Task: estimate the HSE03 result for Sc2HfN (Immm).
Answer: calculated bandgap energy 0.0 eV

Task: estimate the PET-OMat-S (machine-learned potential) result for MnAu5 (P-62m) (+2.25% shear strain between [0001] and [1-100]).
Answer: strain energy per atom 0.640 meV/atom and tangential stress 0.524 GPa

Q: What does MS-PBEl give for CdZrCu4 (F-43m)?
A: The enthalpy of formation is -0.2 eV per atom.

Q: What does GW (G0W0@HSE06) give for NaGaS2 (P-3m1) (on the lattice of NaInS2)?
A: The calculated bandgap energy is 2.9 eV.

Task: estimate the r2SCAN result for V2Pb (I4/mmm).
Answer: calculated bandgap energy 0.0 eV

Q: What does LDA give for KHBr2 (P63/mmc) (remark: doubtful: it includes the strain energy of another functional's geometry)?
A: The enthalpy of formation is -1.2 eV per atom.

Task: estimate the r2SCAN result for HfSnO4 (Cmmm) (remark: without LO-TO splitting).
Answer: highest phonon wavenumber at q = 0 (without LO–TO splitting) 778 cm⁻¹

Q: What does PBEsol give for MoNi6Al (P4/mmm) (remark: without LO-TO splitting)?
A: The highest phonon wavenumber at q = 0 (without LO–TO splitting) is 326 cm⁻¹.

Q: What does PET-MAD-S 1.6 (machine-learned potential) give for BaSn3Te4 (Cmmm) (remark: without LO-TO splitting)?
A: The highest phonon wavenumber at q = 0 (without LO–TO splitting) is 122 cm⁻¹.

Task: estimate the SevenNet-0 (machine-learned potential) result for Hg4ZnS5 (I-4m2) (remark: without LO-TO splitting).
Answer: highest phonon wavenumber at q = 0 (without LO–TO splitting) 265 cm⁻¹

Q: What does r2SCAN give for AgCuCdSnSe2S2 (P1)?
A: The S–neighbour distance averaged over the 4 closest atoms is 2.455 angstrom.

Q: What does WC give for CaPdAs2O6 (R3)?
A: The mean atomic volume is 14 A^3/atom.

Task: estimate the HISS result for ordered GaAs0.6Sb0.4 (R3m).
Answer: calculated bandgap energy 0.6 eV
Experimentally, GaAs0.6Sb0.4 (alloy, F-43m) has a band gap of 0.95 eV (298 K, E0 transition; flash-evaporated films and bulk samples, optical measurement).

Task: estimate the r2SCAN result for Ca6SeTe3S2 (C2).
Answer: mean atomic volume 28 A^3/atom

Task: estimate the TM result for Mg5Pt3 (Cmmm).
Answer: density of electronic states g(E) within roughly 0.2 eV on either side of the Fermi level 0.313 states/eV per atom

Q: What does PET-OMAD-S (machine-learned potential) give for ordered Ga0.2Al0.8N (I4/m)?
A: The mean atomic volume is 9 A^3/atom.